Simulation summary

| crystal | symmetry | system | functional | remark | result |
|---|---|---|---|---|---|
| freestanding (111)-oriented film of cubic HfO2 (P-43m, 5 cation layers thick) | - | in-plane lattice relaxed, with areas as cut, bare, held to its symmetry | one-shot HSE06 on r2SCAN+rVV10 orbitals and geometries | not checked against measurements | ΔE_bulk of the parent phase relative to the m-phase (P21/c) 184.8 meV per cation |
| C2* on O-precovered Ru(0001), 3.9 O nm⁻² | - | 1.02 nm² cell | optB88-vdW//rev-vdW-DF2 | the same calculation in rev-vdW-DF2 missed its lab check on clean surfaces | formation energy w.r.t. CH4(g) + H2(g) 3.71 eV; E_ads − E_ads(clean surface), positive if weaker 0.67 eV |
| Au | Fm-3m, #225 | interstitial H atom (H(i)), most stable site, H next to 4 Au | r2SCAN | - | net Bader charge of hydrogen -0.02 e; V_Bader(H) 2.7 Å³ |
| reaction Co(iPr-dad)2* → Co(CH3CH(CH3)NCHCNCH(CH3)CH3)(iPr-dad)* + H* on Co/Si-terminated CoSi(100) | - | iPr-dad: 1,4-diisopropyl-1,4-diazabutadiene | RPBE//rev-vdW-DF2 | an adsorbed state has a lower form, perhaps behind a barrier; the reactant is unbound in this method, so this means little | activation energy from the adsorbed reactant 0.31 eV |
| amorphous Si3N4 with surface densities of 4.3 NH2 and 4.3 NH per nm² | - | reaction Mo(CO)6 → Mo(CO)5* + CO at a full inhibitor layer of butanal (bound by butanal → C4H8O*; 0.9 per nm²), 1.16 nm² cell | ωB97M-V//r2SCAN+rVV10 | not checked against measurements; its edge-sharing tetrahedra may be unusually reactive; one patch of a glass that a learned potential made; the slab has a lower form | transition-state energy relative to the separated reactants 0.55 eV; activation barrier relative to the adsorbed state 1.21 eV; TS energy on the inhibited surface relative to that on the uninhibited surface, each at its best site -0.02 eV; reaction energy before product desorption, relative to the separated reactants -0.14 eV; ΔE, separated reactants → separated products 0.01 eV |
| La-substituted wurtzite AlN (8.33% of all cation sites) with neighboring c-plane cation layers filled one by one | - | stress-free, Al44La4N48 cell, single domain | PBEsol | not checked against measurements | C11 315 GPa; C12 126 GPa; C13 107 GPa; C33 300 GPa; C44 77 GPa |
| non-crystalline In–Ga–Zn oxide with [In]:[Ga]:[Zn] = 1:2:1 | - | Ga atom (bonded to 6 O; to 5 O without the defect; 3.67 Å from the defect) at an O vacancy holding one H (charge -1; as H on metal; the missing O was bonded to 3 Ga; nearest metals Ga at 1.4 Å, Zn at 2.0 Å, Ga at 2.3 Å, Zn at 3.0 Å and Ga at 3.2 Å) | LAK on r2SCAN geometries | such values missed their lab check; a learned potential made the glass; metals trap two of the electrons, and in HSE06 such forms are almost never as stable as charge +1 | gallium-71 quadrupolar coupling C_Q 16.3 MHz |
| amorphous In-Ga-Zn oxide (In:Ga:Zn = 2:1:3) | - | H atom (neighbours Zn at 1.59 Å (which has 2 O), In at 2.33 Å (5 O); nearest O at 2.84 and 2.86 Å) at an O vacancy holding two H (charge +2; as one H on metal and a hydroxyl; the missing O was bonded to 1 In and 2 Zn; nearest metals Zn at 1.9 Å, In at 2.2 Å, Zn at 2.4 Å, In at 3.1 Å and Zn at 3.6 Å) | LAK on r2SCAN geometries | such values missed their lab check, which had only other elements; a learned potential made the glass | NQCC C_Q for ²H 0.065 MHz; quadrupole asymmetry parameter η 0.11 |
| the reaction cyclo[C(CHCH2)CCHCHCH]* → cyclo[C(CH)CCHCHCH]* + CH2* on Si-terminated IrSi(011) (axes b < a < c) | - | - | rev-vdW-DF2 | - | C–C distance at the transition state (breaking bond) 2.19 Å; TS imaginary mode frequency with a frozen slab (absolute value) 447 cm^-1; net charge on the adsorbate at the saddle point (Bader partitioning) -1.53 e; zero-point energy contribution to the forward activation barrier -0.09 eV |
| GaN (wurtzite), Ca content 16.7% and Ti content 16.7% of cation sites | - | stress-free, one quasi-random Ga32Ca8Ti8N48 cell, single domain | HSE06 | not checked against measurements | C11 266 GPa; C12 125 GPa; C13 106 GPa; C33 243 GPa; C44 72 GPa |
| gas-phase reaction Bi(OtBu)3 + HF → BiF(OtBu)2 + tBuOH | - | - | PBE0-D3(BJ) | - | magnitude of the imaginary frequency at the transition state 214 cm^-1; RTS(F-H) for bond breaking 1.215 Å; RTS(Bi-O) for bond breaking 2.243 Å; transition-state O-H bond length (bond being formed) 1.130 Å; transition-state Bi-F bond length (bond being formed) 2.541 Å |
| polar Pca2₁ ZrO2 with anion-site N at 3.12% and charge-compensating O vacancies at 1.56% of the O sites | - | stress-free, Zr32O61N2 cell, single domain, axis 1 the long one and 3 along the polarization as counted from fluorite | LDA | not checked against measurements | C44 81 GPa; C55 87 GPa; C66 119 GPa |